Calculated properties

When Ba$_7$PbNb$_{16}$O$_{48}$ (Fmm2, orthorhombic) is calculated with r2SCANh, the theoretical band gap with spin-orbit coupling is 3.41 eV, the density is 5.70 g/cm³ and the energy above competing phases is 36 meV/atom.
When Ba$_7$SrTa$_{32}$O$_{88}$ (P312, trigonal) is calculated with HSE06 hybrid DFT, the theoretical band gap with spin-orbit coupling is 4.80 eV.
We ran HSE06 hybrid DFT on Gd$_{16}$Bi$_{15}$PO$_{48}$ (R3, rhombohedral) and found that its theoretical band gap with spin-orbit coupling is 3.38 eV.
We ran HSEsol on Ga$_{15}$AlTe$_8$Se$_{32}$ (I$\bar{4}$, tetragonal) and found that its theoretical band gap with spin-orbit coupling is 2.21 eV, its density is 5.33 g/cm³ and its energy above competing phases is 1 meV/atom.
When InSb2S4I (C2/m) (temperature: 300, carriers: holes, doping: 19) is calculated with r2SCAN's bands with HSE06+D3's correction to the gap (with spin-orbit coupling), the theoretical band gap with spin-orbit coupling is 1.97 eV.